## TiSnS4 (P3m1), Bi substituting for Sn, 1 in 4
PBE+D3(BJ) results
remark: doubtful: the moment doesn't fit the electron count, so bands are partly filled on this k-mesh
total spin magnetic moment of the cell: 0.556 μB
largest local spin magnetic moment μ_spin: 0.065 μB

## orthorhombic ordered W0.125Mo0.875N (No. 25), neutral vacant molybdenum site (site 5 of 5), 32-atom cell, chemical potentials of the pure elements
r2SCAN+rVV10 results
formation enthalpy: 0.1 eV

## LuS, (001) film, about 11 Å thick
r2SCAN results
E_vac − EF: 2.6 eV

## rhombohedral Ge2SiC (No. 160), (11-20) surface, 8.8 Å thick film
PBEsol results
remark: doubtful: it includes the strain energy of another functional's geometry
specific surface energy: 0.8 J/m2